Computed values

Formula; Symmetry; Method; Remark; Result
Ba2In2As2P; C2/m; r2SCAN+rVV10; -; "band centre from the Fermi level (filled shells, As 4s) -9.95 eV; electrons per atom (filled shells, As 4p) 4.2; band centre from the Fermi level (filled shells, As 4p) -1.70 eV; electrons per atom (filled shells, P 3p) 4.4; band centre from the Fermi level (filled shells, P 3p) -1.58 eV"
C4H8BrNO2; P2_12_12_1; r2SCAN+rVV10; -; "hole mass (along c) 7.9 m_e; hole mass (along a) 8.7 m_e; hole mass (along b) 19 m_e"
Cr2BeB2; P4/mbm; r2SCAN; -; formation energy -0.36 eV per atom
Ag2PtIn; P4/mmm; r2SCAN; -; "electrons per atom (filled shells, In 5p) 2.3; band centre from the Fermi level (filled shells, In 5p) -4.05 eV"
Mg4PtAu3; P4/mmm; r2SCAN; -; "states at the Fermi level per eV per atom of its element (Pt 5d) 0.25; states at the Fermi level per eV per atom of its element (Au 5d) 0.044"
Sc4Rh2AuIn; R-3m; r2SCAN; -; "reflectance (450 nm) 36 %; reflectance (550 nm) 32 %; reflectance (633 nm) 36 %; reflectance (650 nm) 39 %"
olivine-type Li2ZnCl4; -; r2SCAN; -; formation energy -1.78 eV per atom
GaPO4; P2_1; r2SCAN; -; hole mass (along b) 2.2 m_e
Li4TbDy3Te8; R-3m; r2SCAN+rVV10; -; "nearest neighbours (Li–Te) 3.02 Å; nearest neighbours (Dy–Te) 3.07 Å; nearest neighbours (Tb–Te) 3.07 Å"
Sc3Zn4Si2; P-62m; r2SCAN; -; bulk modulus 102 GPa
MgPtSi; Pnma; r2SCAN; -; "interband ε2 (3 eV) 8.2; interband ε2 (5 eV) 8.0"
CsMnBi; P4/nmm; HSE06; -; calculated band gap 1.27 eV
ScHfRhPd; F-43m; r2SCAN; metallic, and in good metals electrons carry most of the heat; "bulk over shear modulus 3.82; longitudinal sound speed 4.51 km/s; transverse sound speed 1.99 km/s; mean sound speed 2.24 km/s; Debye temperature 257 K; minimum lattice thermal conductivity 0.70 W/(m K)"
Zr2SbAs; P6_3/mmc; r2SCAN; -; "unscreened plasma energy of free electrons 2.50 eV; least unscreened plasma energy over polarisations 2.18 eV; lowest plasmon 17.82 eV; sunlight absorbed by an opaque piece 48 %; daylight through a 10 nm film 27 %; width of hyperbolic range 0.00 eV"
Y2CoAuAl4; Amm2; r2SCAN; metallic, and in good metals electrons carry most of the heat; "bulk over shear modulus 1.64; longitudinal sound speed 5.37 km/s; transverse sound speed 3.11 km/s; mean sound speed 3.45 km/s; Debye temperature 387 K; minimum lattice thermal conductivity 0.91 W/(m K)"
RhTi5S10; P-1; r2SCAN; -; "elastic constant (C45) -0.9 GPa; elastic constant (C46) -2.1 GPa; elastic constant (C56) 10.5 GPa"